Simulation summary

| crystal | symmetry | method | mixing energy relative to NbRu2Li and NbRu2In in the Fm-3m structure [meV/atom] |
|---|---|---|---|
| Nb2Ru4LiIn | P4/mmm | PET-MAD-S 1.6 (machine-learned potential) | -10.96 |